First-principles data

Calculations on the etch step (*C)2Si(OH)2 + H2O(g) + H2O(g) → (*C)Si(OH)3 + *CH + H2O(g) (H2O breaking the Si-C back bond, with a second H2O as the proton's relay; once the site has reacted with 1 H2O) on (0001) face of 4H-SiC with one hydrogen atom bonded to every surface silicon atom (0.98 nm² cell) with r²SCAN+rVV10 (remark: on the hexagonally stacked one of this polytype's two terraces) yield an outward dipole difference per cell, μ_final − μ_initial, between the surfaces after and before the step, with any gaseous product desorbed of 0.13 e Å.
With r²SCAN+rVV10, we obtain for the etch step (*Ge)Ge(OH)3 + H2O(g) → *GeH + Ge(OH)4(g) (H2O breaking the last Ge-Ge back bond; once the site has reacted with 2 H2O) on H-Ge(100) surface (2×1, 1 H on each dimer atom) (1.28 nm² cell) (remark: may include the relief of strain in an etched pit) an outward dipole difference per cell, μ_final − μ_initial, between the surfaces after and before the step, with any gaseous product desorbed of -0.03 e Å.
With r²SCAN+rVV10, we obtain for the etch step *Ga + *OH + HF(g) + HF(g) → *Ga-F + HF(g) + H2O(g) (HF turning OH into H2O, with a second HF as the proton's relay) on hydroxylated β-Ga2O3(010) with 5.8 terminal and 5.8 bridging OH per nm² (1.37 nm² cell) (remark: the saddle covers only a later part of the step) an outward dipole moment of the cell at the TS relative to the unreacted surface of -0.20 e Å.
Calculations on the reaction O-H* + HfCp(NMe2)3 → O-Hf(C5H5)(NMe2)2* + HNMe2 (first ligand exchange) on (-111) surface of monoclinic ZrO2, hydroxylated with 4.5 bridging OH per nm² (1.33 nm² cell) with r²SCAN+rVV10 yield a μ_after − μ_before for the surface in this step (per cell, outward component, without any gaseous product) of 0.02 e Å.
With r²SCAN+rVV10, we obtain for the reaction O-TaCl4* + H2O → O-TaCl3(OH)* + HCl (co-reactant's ligand exchange; following O-H* + TaCl5 → O-TaCl4* + HCl; the grafted Ta is bonded to two O of the surface) on hydroxylated m-HfO2(-111) slab carrying 2.3 terminal OH and 2.3 bridging OH groups per square nanometre (1.31 nm² cell) (remark: the reference surface relaxed to a lower form; the surface rearranged as it relaxed) a μ_after − μ_before for the surface in this step (per cell, outward component, without any gaseous product) of 0.12 e Å.
Calculations on the etch step F2(g) → F (on a further I) + F (on a further I), with none of the surface's bonds parted, and I-I formed (the first reaction of F2 near the Si-Si dimer bond of (*Si)2(*SiI)SiI) on I-Si(100) surface (2×1, 1 I on each dimer atom) (1.18 nm² cell) with r²SCAN+rVV10 (remark: includes the strain of a crowded layer) yield a μ⊥(products adsorbed) − μ⊥(initial surface) per cell, positive toward the vacuum of -0.37 e Å.
With r²SCAN+rVV10, we obtain for the etch step CHF3(g) → CF2 (near the surface, with no covalent bond to it) + F (on 1 C) + H (on 1 C) (CHF3 breaking its C-F bond) on bare diamond(100)(2×1) in the symmetric-dimer configuration (1.01 nm² cell) (remark: other bonds change too; r2SCAN+rVV10's magnetism here may be an artefact) an outward dipole moment of the cell at the TS relative to the unreacted surface of 0.32 e Å.
Calculations on the etch step (*N)2(*NH)Si(OH) + H2O(g) + H2O(g) → (*N)2Si(OH)2···*NH2 + H2O(g) (H2O adding across the Si-N back bond (to *NH), with a second H2O as the proton's relay) on (0001) face of beta-Si3N4 carrying 6.0 OH and 6.0 NH groups per square nanometer (1.50 nm² cell) with r²SCAN+rVV10 (remark: the surface is metastable, as it has a lower form) yield an outward dipole moment of the cell at the TS relative to the unreacted surface of 0.47 e Å and an outward dipole difference per cell, μ_final − μ_initial, between the surfaces after and before the step, with any gaseous product desorbed of 0.38 e Å.